{"compound": "cubic SrTiO3", "space_group": "Pm-3m", "system": "La substituting for Sr, 25% La", "method": "PBEsol", "remark": "doubtful", "net spin magnetic moment per cell [Bohr magnetons]": 0.250, "maximum local spin moment [Bohr magnetons]": 0.054}
{"compound": "AlInZnO4", "space_group": "R3m, rhombohedral", "system": "neutral vacant Zn site, simulation box of 49 atoms", "method": "PBEsol", "net spin magnetic moment per cell [Bohr magnetons]": 2, "maximum local spin moment [Bohr magnetons]": 0.333}
{"compound": "ordered Mg0.8Zn0.2O", "space_group": "I4/m, tetragonal", "system": "Li incorporated on the Zn sublattice, 1-in-4 replacement", "method": "HSE06", "remark": "doubtful", "net spin magnetic moment per cell [Bohr magnetons]": 0.250, "maximum local spin moment [Bohr magnetons]": 0.159}
{"compound": "Ta2LiNaO6", "space_group": "R3, rhombohedral", "system": "neutral vacant Na site, simulation box of 40 atoms", "method": "r2SCAN", "net spin magnetic moment per cell [Bohr magnetons]": 1, "maximum local spin moment [Bohr magnetons]": 0.086}
{"compound": "zincblende cadmium selenide", "space_group": "F-43m, cubic", "system": "In incorporated on the Cd sublattice, 1-in-16 replacement", "method": "PBE", "remark": "doubtful: the moment doesn't fit the electron count, so bands are partly filled on this k-mesh", "net spin magnetic moment per cell [Bohr magnetons]": 0.504, "maximum local spin moment [Bohr magnetons]": 0.121}
{"compound": "cesium nickel chloride", "space_group": "P6_3/mmc, hexagonal", "system": "Cu incorporated on the Ni sublattice, 25% Cu doping", "method": "LAK", "net spin magnetic moment per cell [Bohr magnetons]": 7, "maximum local spin moment [Bohr magnetons]": 1.606}
{"compound": "gallium(II) sulfide", "space_group": "R-3m, rhombohedral", "system": "Sn incorporated on the Ga sublattice, 1-in-14 replacement", "method": "PBE+D3(BJ)", "net spin magnetic moment per cell [Bohr magnetons]": 0.968, "maximum local spin moment [Bohr magnetons]": 0.119}
{"compound": "WMoSSe3", "space_group": "P3m1", "system": "V substituting for Mo, 1 in 4", "method": "PBE+D3(BJ)", "remark": "doubtful: the moment doesn't fit the electron count, so bands are partly filled on this k-mesh", "net spin magnetic moment per cell [Bohr magnetons]": 0.691, "maximum local spin moment [Bohr magnetons]": 0.267}
{"compound": "RbKPt4Se6", "space_group": "R3m", "system": "Ir substituting for Pt (6-fold site), 1 in 8", "method": "PBEsol", "remark": "doubtful: the moment doesn't fit the electron count, so bands are partly filled on this k-mesh", "net spin magnetic moment per cell [Bohr magnetons]": 0.800, "maximum local spin moment [Bohr magnetons]": 0.221}
{"compound": "GeSi3O8", "space_group": "Cmmm", "system": "Sb substituting for Si (site 1 of 2), 1 in 6", "method": "PBE", "remark": "doubtful", "net spin magnetic moment per cell [Bohr magnetons]": 0.239, "maximum local spin moment [Bohr magnetons]": 0.040}
{"compound": "lanthanum aluminate", "space_group": "Imma, orthorhombic", "system": "Zn incorporated on the Al sublattice, 12.5% Zn doping", "method": "PBEsol+U", "net spin magnetic moment per cell [Bohr magnetons]": 0.924, "maximum local spin moment [Bohr magnetons]": 0.058}
{"compound": "KPd2O3", "space_group": "R-3m", "system": "Ba substituting for K, 1 in 8", "method": "revPBE", "remark": "doubtful: a missing or small moment may come from starting with too little spin, or none", "net spin magnetic moment per cell [Bohr magnetons]": 0.000, "maximum local spin moment [Bohr magnetons]": 0.000}
{"compound": "Zn2GaAl3O8", "space_group": "R-3m", "system": "neutral Zn-on-Al antisite, 28-atom cell", "method": "revPBE+D3(BJ)", "net spin magnetic moment per cell [Bohr magnetons]": 0.999, "maximum local spin moment [Bohr magnetons]": 0.137}
{"compound": "Al3NO3", "space_group": "R-3m", "system": "Si substituting for N, 1 in 4", "method": "PBE", "remark": "doubtful", "net spin magnetic moment per cell [Bohr magnetons]": 0.120, "maximum local spin moment [Bohr magnetons]": 0.024}
{"compound": "Mo3WSeTe7", "space_group": "P3m1, trigonal", "system": "neutral vacant Mo site (site 1 of 3), simulation box of 36 atoms", "method": "optB86b-vdW", "net spin magnetic moment per cell [Bohr magnetons]": 0.093, "maximum local spin moment [Bohr magnetons]": 0.025}
{"compound": "ThNa2F6", "space_group": "P-62m, hexagonal", "system": "neutral vacant Na site, simulation box of 27 atoms", "method": "r2SCAN", "net spin magnetic moment per cell [Bohr magnetons]": 1, "maximum local spin moment [Bohr magnetons]": 0.099}